Calculated properties

1. Ge2ScGaTe5 [P3m1]: rVV10 volume 29.6 Å³ per atom
2. Cd5S3Se2 [R3m]: PBE volume 27.5 Å³ per atom
3. Cs2PbSnBr3Cl3 [Cmmm]: PET-OMAD-S (machine-learned potential) volume 36.8 Å³ per atom
4. Ag3Cu [Pm-3m]: LDA volume 14.9 Å³ per atom